Simulation summary

Calculations on the barium indium protactinium bromide BaIn2PaBr8 (P2/m) with r²SCAN+rVV10 yield an electron mass (along b) of 11 m_e, an electron mass (at 13° from the normal to the bc plane) of 17 m_e and an electron mass (at 13° from c) of 25 m_e. Calculations on KSnAsTe3 (P21/m) with r²SCAN+rVV10 yield a volume of 34 Å³ per atom. With r2SCAN, we obtain for Cs2Zr(PO4)2 (P-3m1) an electron mass (in the ab plane) of 0.92 m_e. Calculations on the platinum rhodium sulfide Pt2RhS4 (Imma) with r2SCAN yield a permittivity at 633 nm (ε1) of 6.5 and a permittivity at 633 nm (ε2) of 20. Calculations on AgSbTe (C2/m) with r²SCAN+rVV10 yield a field gradient Vzz (Ag) of 11.5 ×10²¹ V/m², a field gradient's asymmetry (Ag) of 0.60, a field gradient Vzz (Sb) of -14.7 ×10²¹ V/m², a field gradient's asymmetry (Sb) of 0.98, a quadrupole coupling size (Sb) of 193 MHz and a highest NQR line (Sb) of 51.3 MHz. With r2SCAN, we obtain for the barium copper aluminum fluoride Ba2Cu2AlF11 (P32) an electron density of states mass of 23 m_e, an effective density of conduction states at 300 K of 2.7e+21 per cm³, a distance to the next conduction band of its spin of 0.07 eV, a distance to the conduction bottom of the other spin of 0.00 eV, a hole density of states mass of 23 m_e and an effective density of valence states at 300 K of 2.7e+21 per cm³. Calculations on the barium calcium zinc germanide BaCa2Zn2Ge2 (R-3m) with r2SCAN yield a states at the Fermi level per eV per atom of its element (Ba 5d) of 0.98, a states at the Fermi level per eV per atom of its element (Ca 3d) of 0.28, a states at the Fermi level per eV per atom of its element (Zn 3d) of 0.009, a states at the Fermi level per eV per atom of its element (Ge 4s) of 0.039 and a states at the Fermi level per eV per atom of its element (Ge 4p) of 0.17. Calculations on the titanium niobium selenide TiNbSe (P4/nmm) with r²SCAN+rVV10 yield a bulk modulus of 71 GPa. Calculations on the cesium uranium tantalum oxide Cs2U3TaO12 (C2/m) with HSE06 yield a calculated least direct gap of 2.86 eV. Calculations on Y2Rh4Ge3Sb (P-4m2) with r2SCAN yield an electrons per atom (filled shells, Y 4d) of 1.9, a band centre from the Fermi level (filled shells, Y 4d) of -2.60 eV, an electrons per atom (filled shells, Rh 4d) of 8.4, a band centre from the Fermi level (filled shells, Rh 4d) of -2.94 eV, an electrons per atom (filled shells, Ge 4s) of 1.4 and a band centre from the Fermi level (filled shells, Ge 4s) of -9.37 eV. With r2SCAN, we obtain for the Nd-Ni-Ga compound Nd3NiGa10 (Pmmm) (remark: 4f levels left out) a calculated band gap of 0.0 eV. With r²SCAN+U+rVV10, we obtain for MnIBr4 (C2/c) a states at the Fermi level of 0.38 per eV per atom.